DFT results

Task: estimate the SevenNet-0 (machine-learned potential) result for InS6Y3 (Cmc2_1, No. 36) (-1.5% strain applied along the [100] axis).
Answer: energy relative to the unstrained structure 1.534 meV atom⁻¹ and σ (uniaxial, tension positive) -1.369 GPa

Task: estimate the MACE-MPA-0 (machine-learned potential) result for Ce2FeGe4 (Amm2, No. 38) (+2% strain applied along the [100] axis).
Answer: energy relative to the unstrained structure 2.838 meV atom⁻¹ and σ (uniaxial, tension positive) 2.269 GPa

Q: What does MACE-MPA-0 (machine-learned potential) give for EuGe3Pt (I4mm, No. 107) (shear strain of +1.5% between the [100] and [001] directions)?
A: The energy relative to the unstrained structure is 0.567 meV atom⁻¹ and the shear stress τ is 0.586 GPa.

Q: What does GFN1-xTB (tight binding) give for CoNi2PdSi4 (Pm, No. 6) (biaxial ε∥ = +1.5%, (001) plane)?
A: The energy relative to the unstrained structure is 2.983 meV atom⁻¹ and the average in-plane stress (tensile positive) is 2.412 GPa.

Q: What does MACE-MPA-0 (machine-learned potential) give for Cd2Co2La4Zn (Pm, No. 6) (biaxial ε∥ = +1.5%, (001) plane)?
A: The energy relative to the unstrained structure is 2.587 meV atom⁻¹ and the average in-plane stress (tensile positive) is 1.066 GPa.

Q: What does r2SCAN give for orthorhombic tridymite (SiO2) (C2221) (+5.4% shear strain between [001] and [100])?
A: The energy relative to the unstrained structure is 3.844 meV atom⁻¹ and the shear stress τ is 1.458 GPa.

Q: What does PET-OMAD-S (machine-learned potential) give for HfMoS8Sn2 (C2/m, No. 12) (biaxial ε∥ = +1.6%, (001) plane)?
A: The energy relative to the unstrained structure is 2.909 meV atom⁻¹ and the average in-plane stress (tensile positive) is 1.268 GPa.

Q: What does PET-OMat-S (machine-learned potential) give for CoPt6Sn (P4/mmm) (+1% biaxial strain in the (001) plane)?
A: The energy relative to the unstrained structure is 1.698 meV atom⁻¹ and the average in-plane stress (tensile positive) is 1.687 GPa.

Q: What does LDA give for HfFe5 (F-43m) (-1% biaxial strain in the (001) plane)?
A: The energy relative to the unstrained structure is 2.592 meV atom⁻¹ and the average in-plane stress (tensile positive) is -3.196 GPa.

Task: estimate the r2SCAN result for O3Sc2 (Pbca, No. 61) (biaxial ε∥ = +3.6%, (100) plane) (remark: doubtful: two programs disagree under PBEsol).
Answer: energy relative to the unstrained structure 27.30 meV atom⁻¹

Q: What does MACE-MPA-0 (machine-learned potential) give for Rh5Co (P-3m1) (+0.5% biaxial strain in the (0001) plane)?
A: The energy relative to the unstrained structure is 1.206 meV atom⁻¹ and the average in-plane stress (tensile positive) is 2.763 GPa.

Task: estimate the PET-OMat-S (machine-learned potential) result for ε-Ag3Sn (biaxial ε∥ = -1%, (100) plane).
Answer: energy relative to the unstrained structure 0.866 meV atom⁻¹ and average in-plane stress (tensile positive) -0.628 GPa

Q: What does modified Tersoff (force field) give for hexagonal diamond Si (shear strain of +1.5% between the [0001] and [1-100] directions)?
A: The energy relative to the unstrained structure is 0.832 meV atom⁻¹ and the shear stress τ is 0.887 GPa.

Q: What does r2SCAN give for Al5As4Sb (Imm2, No. 44) (biaxial ε∥ = +1.2%, (001) plane)?
A: The energy relative to the unstrained structure is 2.370 meV atom⁻¹ and the average in-plane stress (tensile positive) is 1.298 GPa.

Task: estimate the LDA result for CrF6 (R-3, No. 148) (biaxial ε∥ = -0.75%, (11-20) plane).
Answer: energy relative to the unstrained structure 0.219 meV atom⁻¹ and average in-plane stress (tensile positive) -0.462 GPa

Q: What does SevenNet-0 (machine-learned potential) give for AgSe3Sn2 (Immm, No. 71) (biaxial ε∥ = +1%, (001) plane)?
A: The energy relative to the unstrained structure is 1.201 meV atom⁻¹ and the average in-plane stress (tensile positive) is 0.761 GPa.

Task: estimate the MEAM (force field) result for CoFeMn2 (Amm2, No. 38) (biaxial ε∥ = +1%, (001) plane).
Answer: energy relative to the unstrained structure 1.629 meV atom⁻¹ and average in-plane stress (tensile positive) 2.169 GPa

Q: What does PET-OMAD-S (machine-learned potential) give for HfIn2O7Si (Cm, No. 8) (-0.8% strain applied along the [001] axis)?
A: The energy relative to the unstrained structure is 0.279 meV atom⁻¹ and the σ (uniaxial, tension positive) is -0.795 GPa.

Q: What does CHGNet 0.3.0 (machine-learned potential) give for La3LuO9Y2 (P3m1, No. 156) (biaxial ε∥ = -0.75%, (10-10) plane)?
A: The energy relative to the unstrained structure is 0.084 meV atom⁻¹ and the average in-plane stress (tensile positive) is -0.216 GPa.

Q: What does rev-vdW-DF2 give for GaS3Sb3Te3 (Pm, No. 6) (-1.5% strain applied along the [010] axis)?
A: The energy relative to the unstrained structure is 1.483 meV atom⁻¹ and the σ (uniaxial, tension positive) is -1.055 GPa.

Q: What does r2SCAN give for Cd2Hg2S3Se (Pm) (-1.5% biaxial strain in the (010) plane)?
A: The energy relative to the unstrained structure is 3.194 meV atom⁻¹ and the average in-plane stress (tensile positive) is -1.193 GPa.

Task: estimate the Stillinger-Weber (force field) result for beta-HgS (F-43m) (-2.4% uniaxial strain along [111]).
Answer: energy relative to the unstrained structure 3.483 meV atom⁻¹ and σ (uniaxial, tension positive) -1.816 GPa

Task: estimate the TPSS result for CdHgSSe (P3m1) (-2.4% biaxial strain in the (0001) plane, other dimensions held).
Answer: energy relative to the unstrained structure 11.76 meV atom⁻¹ and average in-plane stress (tensile positive) -2.859 GPa

Q: What does GFN1-xTB (tight binding) give for Bi4SSe7 (Cm, No. 8) (-2.4% strain applied along the [010] axis)?
A: The energy relative to the unstrained structure is 2.629 meV atom⁻¹ and the σ (uniaxial, tension positive) is -1.548 GPa.